{"compound": "gas-phase EI fragmentation pathway SOCl + e⁻ → SCl + O⁺ + 2e⁻", "method": "B2GP-PLYP-D3(BJ)//ωB97X-D3(BJ)", "remark": "not checked against measurements", "thermochemical threshold energy at 0 K [eV]": 18.35}
{"compound": "Ge-I", "system": "H in an interstitial position next to C on a lattice site (H_{i}–C_{Ge}), at the measured lattice, charge -1, atom: C with 1 H at 1.10 Å and 3 Ge at 2.05 Å, part of the defect", "method": "r²SCAN ΔSCF", "remark": "such values missed their lab check; one k-point can split like atoms by about 0.3 eV", "core-level C 1s binding-energy shift (relative to C on Ge's site at charge 0) [eV]": -0.73, "initial-state part of the C 1s shift (relative to C on Ge's site at charge 0) [eV]": -1.02, "final-state (screening) part of the C 1s shift (relative to C on Ge's site at charge 0) [eV]": 0.29}
{"compound": "otherwise bare InP(001)(2×4) mixed-dimer surface", "system": "reaction H2(g) + CH3* → H* + CH4(g) (exchange with a surface group; the molecule's H atom bonds to the surface group's C atom, and the rest of the molecule stays on the surface) at a surface In atom, a neighbouring P bears H, 2.77 nm² cell", "method": "r²SCAN+rVV10", "Bader charge of the reacting In atom at the transition state [e]": 0.57, "Bader charge of the reacting C atom at the transition state [e]": -0.39}
{"compound": "NiAl", "space_group": "Pm-3m, #221", "system": "free-standing (100) slab, 0.72 nm thick,, 5 atomic layers, both faces Al-terminated", "method": "PBEsol on rescaled r²SCAN geometries", "remark": "this method missed its lab check on elements' work functions", "work function [eV]": 3.99}
{"compound": "an N vacancy near the interface of Si3N4 on Si(111)", "system": "3.6 Å into the amorphous Si3N4 from interface 2, at a site bonded to 3 Si, Fermi level at the VBM of Si, against N2 molecules", "method": "HSE06", "remark": "one site in one model; includes a wider rearrangement of the stack; its rebonding leaves an atom further out short of a bond; not converged with the cell's size; not checked against measurements", "formation energy (charge +1) [eV]": 1.29}
{"compound": "Mo5Si3", "space_group": "I4/mcm, #140", "system": "vacancies created by randomly removing Si atoms, 6.2 per 100 lattice sites, or 17% of the Si sites", "method": "PBEsol", "shortest distance from Si to the nearest Si [Å]": 2.41, "shortest distance from Si to the nearest Mo [Å]": 2.46, "shortest distance from Mo to the nearest Mo [Å]": 2.31}
{"compound": "gaseous CHBr2", "system": "name: dibromomethyl radical", "method": "binary-encounter-Bethe (BEB) theory on Hartree-Fock orbitals with an ωB97M-V threshold", "remark": "not checked against measurements", "total electron-impact ionization cross section at 10 eV [Å²]": 0.190, "total electron-impact ionization cross section at 12 eV [Å²]": 0.543, "total electron-impact ionization cross section at 15 eV [Å²]": 1.99, "total electron-impact ionization cross section at 20 eV [Å²]": 4.45, "total electron-impact ionization cross section at 30 eV [Å²]": 7.52, "total electron-impact ionization cross section at 50 eV [Å²]": 9.76}
{"compound": "H:Si(001)-2×1", "system": "band of the bend of SiH bonded to two Si (mixed with the bend of H bonded to two Si; the lower in wavenumber of 2 such; one mode per cell) at the reacting site after the step H* + H* → H2(g) (with both atoms from the first of two neighbouring top atoms that aren't dimerised (SiH-H and SiH-H); each site atom also has an outer H), 2.4 nm² cell", "method": "rev-vdW-DF2", "remark": "not checked against measurements; the product may have lower forms", "infrared intensity (per cell, field normal to the surface) [km/mol]": 0.0}